Computed values

Li2Cd2In2Te5Se in P1 was studied in r2SCAN+D4, where its energy relative to the composition-weighted average of LiCdInSe₃ and LiCdInTe₃ in their Cm forms equals -3.210 meV per atom.